{"compound": "Al3GaO6", "space_group": "Cm", "system": "neutral missing Al atom (VAl) (site 2 of 3), 30-atom cell, from the pure elements", "method": "SevenNet-l3i5 (machine-learned potential)", "defect formation energy [eV]": 11.94}
{"compound": "CdZn3S3Se", "space_group": "Cm", "method": "PBE", "calculated E_gap [eV]": 1.40}
{"compound": "Sb2AsClBr2", "space_group": "Pmn2_1", "system": "nanosheet, 2 layers", "method": "PBEsol+D3(BJ)", "remark": "doubtful: the cells may differ in a second way, such as a distortion that only some of them made, so their differences needn't come from the stated change", "IP [eV]": 5.44}
{"compound": "Pt2GeSi", "space_group": "P2_1/m", "method": "PET-OMAD-S (machine-learned potential)", "Voigt–Reuss–Hill shear modulus [GPa]": 56.97, "E_Hill [GPa]": 153.8, "ν_VRH": 0.350, "isotropic aggregate VP [km s⁻¹]": 4.335, "polycrystalline shear wave velocity [km s⁻¹]": 2.083, "ΘD (elastic) [K]": 279.5}
{"compound": "(11-20)-oriented In5P2As3 surface", "space_group": "R3m", "system": "4.2 Å film", "method": "PBEsol", "IP [eV]": 5.22}
{"compound": "MoWSe3Te", "space_group": "P3m1", "system": "substitutional Sb impurity at the Te site (SbTe), 1 in 4", "method": "PBE+D3(BJ)", "remark": "doubtful", "total magnetic moment per cell [Bohr magnetons]": 0.418, "largest atomic spin magnetic moment [Bohr magnetons]": 0.055}
{"compound": "Al5N2PAs2", "space_group": "R3m", "system": "neutral missing Al atom (VAl) (site 4 of 5), 30-atom cell, from the pure elements", "method": "PET-OMat-S (machine-learned potential)", "defect formation energy [eV]": 2.22}
{"compound": "ZrHfS4", "space_group": "C2/m", "system": "nanosheet, 1 layer", "method": "LDA", "calculated lowest direct band-gap energy E_dir [eV]": 1.013}